{"formula": "KBe2BO3F2", "sg": "R32", "xc": "GGA-PBEsol", "CBM effective mass [mₑ]": 0.58}